First-principles data

Q: What does DFT-PBEsol give for monoclinic PdV₅ (C2/m) (-1.5% biaxial strain parallel to (001))?
A: The average DOS within approximately ±0.2 eV of the Fermi level is 0.879 states/eV per atom, the E(ε) − E(0) is 6.025 meV/atom and the ⟨σ∥⟩ (tension positive) is -4.944 GPa.

Q: What does WC give for SnHgS2 (R-3m) (at 1.5 GPa)?
A: The average DOS within approximately ±0.2 eV of the Fermi level is 0.366 states/eV per atom and the mean Fermi velocity ⟨vF⟩ is 5.858 10⁵ m/s.

Q: What does SG4 give for Y3RuSn3Ge2 (P-62m) (-1.5% uniaxial strain along [1-100])?
A: The average DOS within approximately ±0.2 eV of the Fermi level is 0.521 states/eV per atom.

Q: What does DFT-r2SCAN give for hexagonal AlCu₃ (P6₃/mmc) ((10-10) biaxial strain, ε∥ = -2.25%, ε⊥ = 0)?
A: The average DOS within approximately ±0.2 eV of the Fermi level is 0.288 states/eV per atom, the E(ε) − E(0) is 14.47 meV/atom and the ⟨σ∥⟩ (tension positive) is -8.749 GPa.

Task: estimate the DFT-PBEsol result for orthorhombic NiPdSi₅Sr (Imm2).
Answer: average DOS within approximately ±0.2 eV of the Fermi level 0.273 states/eV per atom

Task: estimate the WC result for orthorhombic Cu₃FeS₂Se₂ (Cmm2).
Answer: average DOS within approximately ±0.2 eV of the Fermi level 0.372 states/eV per atom, spin polarization around the Fermi energy 94.51 % and maximum local spin moment 2.528 μ_B

Q: What does DFT-PBEsol give for BaLaPd2P2 (P-3m1) (-3.6% biaxial strain in the (0001) plane, other dimensions held)?
A: The average DOS within approximately ±0.2 eV of the Fermi level is 0.275 states/eV per atom, the E(ε) − E(0) is 50.86 meV/atom and the ⟨σ∥⟩ (tension positive) is -11.14 GPa.

Task: estimate the WC result for tetragonal tantalum digermanide (TaGe₂) (I4/mmm).
Answer: average DOS within approximately ±0.2 eV of the Fermi level 0.279 states/eV per atom and mean Fermi velocity ⟨vF⟩ 7.802 10⁵ m/s

Task: estimate the SCAN result for orthorhombic CaKNb₂O₆ (Cmmm).
Answer: average DOS within approximately ±0.2 eV of the Fermi level 0.180 states/eV per atom

Q: What does r2SCAN+rVV10 give for CoPtFe6 (P-6m2) (remark: not the ground state)?
A: The average DOS within approximately ±0.2 eV of the Fermi level is 0.604 states/eV per atom, the spin polarization around the Fermi energy is -55.84 % and the maximum local spin moment is 3.003 μ_B.

Task: estimate the DFT-PBEsol result for rhombohedral CeFeO₃ (R-3c) (remark: doubtful).
Answer: average DOS within approximately ±0.2 eV of the Fermi level 1.495 states/eV per atom, spin polarization around the Fermi energy -76.41 % and maximum local spin moment 2.197 μ_B

Q: What does DFT-r2SCAN give for tetragonal CuLi₈ (I4/mmm) (+2% biaxial strain parallel to (100))?
A: The average DOS within approximately ±0.2 eV of the Fermi level is 0.434 states/eV per atom.

Task: estimate the WC result for tetragonal CuSb₂Sn (I-42d) (pressure: 3 GPa).
Answer: average DOS within approximately ±0.2 eV of the Fermi level 0.494 states/eV per atom

Q: What does DFT-PBEsol give for tetragonal BV₂ (I4/mcm)?
A: The average DOS within approximately ±0.2 eV of the Fermi level is 0.609 states/eV per atom.

Q: What does r2SCAN+rVV10 give for epsilon-titanium monoxide (-1.5% biaxial strain parallel to (0001))?
A: The average DOS within approximately ±0.2 eV of the Fermi level is 0.096 states/eV per atom.

Task: estimate the DFT-PBEsol result for tetragonal Hg₂S₂SnTe (I4/mmm) (pressure: 4.5 GPa).
Answer: average DOS within approximately ±0.2 eV of the Fermi level 0.297 states/eV per atom

Task: estimate the DFT-r2SCAN result for tetragonal NiPt₆Ru (I4/mmm).
Answer: average DOS within approximately ±0.2 eV of the Fermi level 1.472 states/eV per atom

Q: What does DFT (LDA) give for tetragonal Ga₂HgRhSr (P4/mmm)?
A: The average DOS within approximately ±0.2 eV of the Fermi level is 0.523 states/eV per atom.

Q: What does DFT-PBEsol give for orthorhombic Ge₃Pd (Pmmn) (remark: doubtful)?
A: The average DOS within approximately ±0.2 eV of the Fermi level is 0.380 states/eV per atom.

Task: estimate the HSEsol result for trigonal Sb₂Zn (P-3m1).
Answer: average DOS within approximately ±0.2 eV of the Fermi level 0.339 states/eV per atom and mean Fermi velocity ⟨vF⟩ 10.01 10⁵ m/s

Q: What does DFT-HSE06 give for monoclinic Al₃Cu₇ (Cm)?
A: The average DOS within approximately ±0.2 eV of the Fermi level is 0.210 states/eV per atom.

Task: estimate the WC result for tetragonal Ag₄BiCd₄ (I4/mmm).
Answer: average DOS within approximately ±0.2 eV of the Fermi level 0.288 states/eV per atom

Q: What does EV93 give for YZr2Co3 (P4/mmm) (remark: doubtful)?
A: The average DOS within approximately ±0.2 eV of the Fermi level is 0.510 states/eV per atom and the maximum local spin moment is 1.049 μ_B.

Q: What does DFT-r2SCAN give for cubic CrIr₃ (Pm-3m)?
A: The average DOS within approximately ±0.2 eV of the Fermi level is 0.671 states/eV per atom, the mean Fermi velocity ⟨vF⟩ is 5.907 10⁵ m/s, the spin polarization around the Fermi energy is 40.57 %, the polycrystalline shear modulus in the Voigt-Reuss-Hill approximation is 214.9 GPa, the VRH Young's modulus is 525.2 GPa and the C11 is 528.8 GPa.

Task: estimate the r2SCAN-L result for tetragonal CCu₃S₄ (I-42m) (-0.5% axial strain in the [001] direction) (remark: doubtful: the average over energy may be far from the value at the Fermi level itself, and can even change the other way).
Answer: average DOS within approximately ±0.2 eV of the Fermi level 0.649 states/eV per atom

Task: estimate the DFT-HSE06 result for Ni4Ru5Cu (P4/mmm).
Answer: average DOS within approximately ±0.2 eV of the Fermi level 0.725 states/eV per atom

Q: What does WC give for YRu2Cu3 (P6/mmm)?
A: The average DOS within approximately ±0.2 eV of the Fermi level is 0.868 states/eV per atom.

Task: estimate the r2SCAN+SOC result for hexagonal BiEuLi (P6₃/mmc).
Answer: average DOS within approximately ±0.2 eV of the Fermi level 1.381 states/eV per atom, maximum local spin moment 6.551 μ_B and maximum on-site orbital magnetic moment (absolute value) 0.222 μ_B

Q: What does vdW-DF-C09 give for Mg2Cd3AuCu2 (C222)?
A: The average DOS within approximately ±0.2 eV of the Fermi level is 0.238 states/eV per atom.

Q: What does AM05 give for Hf2Te (Cmcm)?
A: The average DOS within approximately ±0.2 eV of the Fermi level is 0.633 states/eV per atom.

Task: estimate the HISS result for TaCu3 (Fm-3m).
Answer: average DOS within approximately ±0.2 eV of the Fermi level 0.240 states/eV per atom and mean Fermi velocity ⟨vF⟩ 6.163 10⁵ m/s

Task: estimate the BEEF-vdW result for monoclinic AuCa₂Ge₂ (C2/m).
Answer: average DOS within approximately ±0.2 eV of the Fermi level 0.306 states/eV per atom